DFT results

InGaZnO4 in the amorphous phase, Ga atom (bonded to 6 O; 3.92 Å from the defect) at an O vacancy (charge 0; the missing O was bonded to 3 In and 1 Ga; nearest metals In at 1.7 Å, In at 2.2 Å, Ga at 2.2 Å, In at 2.3 Å and Ga at 3.5 Å) | LAK on r2SCAN geometries (remark: such values missed their lab check; a learned potential made the glass; it may ionize in a larger cell) | quadrupole coupling C_Q of ⁷¹Ga 15.1 MHz